formula, symmetry, case, functional, remark, result
BaCl2·H2O, "Pnma, No. 62", K on the Ba site (K_Ba), r2SCAN with HSE06 band edges, further charges may be stable, zero phonon line (electron capture at charge 0) 5.03 eV; relaxation energy (electron capture at charge 0) 1.94 eV; mean phonon energy (electron capture at charge 0) 31 meV; lower bound on the Huang Rhys factor (electron capture at charge 0) 62.2; classical barrier to nonradiative capture (electron capture at charge 0) 1.22 eV; emission peak if radiative (electron capture at charge 0) 3.08 eV
HgIn4As4Se, "R3m, No. 160", "antisite As on the Se sublattice (As_Se), at the allowed chemical potentials that minimize its formation energy", r2SCAN+rVV10 with HSE06 band edges, -, formation energy with Fermi level at valence band top (charge +1) 1.12 eV; formation energy with Fermi level at valence band top (charge 0) 0.93 eV; formation energy with Fermi level at valence band top (charge -1) 0.96 eV